First-principles data

Formula; Space group; Case; Method; Result
monoclinic HfSn3S4Se2Te2; Cm; -2.4% isotropic strain within the (001) plane; r²SCAN+D3(BJ); "d_max from Sn to its first coordination shell 2.894 angstrom; strain perpendicular to the (001) plane 1.312 %"
monoclinic Sn2SiGe5C2; Cm; +2% isotropic strain within the (001) plane; r2SCAN; "d_max from Sn to its first coordination shell 2.666 angstrom; strain perpendicular to the (001) plane -1.273 %"
orthorhombic NbSn2; Fddd; -; r2SCAN; d_max from Sn to its first coordination shell 3.658 angstrom
triclinic Pd2Au8InSn; P-1; -2.25% isotropic strain within the (001) plane; r2SCAN; "d_max from Sn to its first coordination shell 3.119 angstrom; strain perpendicular to the (001) plane 3.897 %"
orthorhombic Sn2Si4C3Ge3; Pmm2; +1% isotropic strain within the (010) plane; r2SCAN; "d_max from Sn to its first coordination shell 2.274 angstrom; strain perpendicular to the (010) plane -0.514 %"
monoclinic SnGe5Se12; C2; [100] axis strained uniaxially by +1%; r2SCAN; d_max from Sn to its first coordination shell 2.562 angstrom
α-PbO2-type tin(IV) oxide; -; -4.5% isotropic strain within the (100) plane; r2SCAN; "d_max from Sn to its first coordination shell 2.108 angstrom; strain perpendicular to the (100) plane 5.094 %"
orthorhombic AgSn2Se3; Immm; -; r2SCAN; d_max from Sn to its first coordination shell 2.920 angstrom
monoclinic HfSn2Te6; C2/m; [001] axis strained uniaxially by -1.5%; r²SCAN+D3(BJ); d_max from Sn to its first coordination shell 3.019 angstrom
orthorhombic SrSnO3 (strontium tin oxide); Imma; [010] axis strained uniaxially by +1.2%; HSE06; "d_max from Sn to its first coordination shell 2.078 angstrom; average transverse strain -0.278 %"
Pb2CSn; Ama2; +0.5% biaxial strain in the (001) plane; r2SCAN; "d_max from Sn to its first coordination shell 2.142 angstrom; strain perpendicular to the (001) plane -0.173 %"
monoclinic Ti3Sn2N5; C2/m; -2% isotropic strain within the (010) plane; r2SCAN; "d_max from Sn to its first coordination shell 2.310 angstrom; strain perpendicular to the (010) plane 0.677 %"